DFT results

| compound | case | method | remark | log10 uptake rate on Cu(111) minus log10 uptake rate on SiO2 at 150 °C | log10 uptake rate on Cu(111) minus log10 uptake rate on SiO2 at 250 °C | log10 uptake rate on Cu(111) minus log10 uptake rate on SiO2 at 350 °C |
|---|---|---|---|---|---|---|
| Cu(111) (clean) vs. a-SiO2 (4.1 OH nm⁻²) | initial uptake of tetrakis(ethylmethylamido)hafnium with no inhibitor, precursor at 10 Pa | transition-state theory on optB88-vdW//r2SCAN+rVV10 (no better than guessing on published processes) | r2SCAN+rVV10 missed its lab check on sticking probabilities; first steps on ideal surfaces, not a film's selectivity; one patch of a glass that a learned potential made; the slab has a lower form; this approach missed its lab check on selectivity; uptake on Cu(111) may be too high; uptake on SiO2 may be too high | 0.0 | 0.0 | -0.3 |